Computed values

crystal & system & functional & remark & Arrhenius Ea of the reaction from the adsorbed state at 250 °C [eV] & decadic logarithm of the rate coefficient in s⁻¹ for reaction out of the adsorbed state at 250 °C & log10 of the reaction probability per impingement at T = 250 °C \\
\hline
clean (100) surface of copper & reaction Hf(NMe2)4 → C8H23HfN4* + H* (by C-H scission; Hf(NMe2)4 = tetrakis(dimethylamido)hafnium) at a full inhibitor layer of aniline (bound by aniline → C6H6N* + ½ H2; 3.9 per nm²), less one molecule per cell,, A = 1.01 nm², P = 10 Pa & transition-state theory on optB88-vdW//r²SCAN+rVV10 & not checked against measurements; from a constrained structure, not a true saddle; the inhibitors move aside, over an unknown barrier; with estimated vibrations & 1.29 & -2.5 & -9.9 \\